DFT results

compound; symmetry; system; theory; elastic constant C44 [GPa]; largest spin moment on one atom [μB]; Poisson's ratio (Hill average); observed
cobalt chloride (CoCl2); P-3m1; same cell size and shape as CoBr2; rev-vdW-DF2; 2.62; 2.509; 0.175; unstrained CoCl2 (R-3m): ordered moment 3.15 μB (for Co, 4.2 K)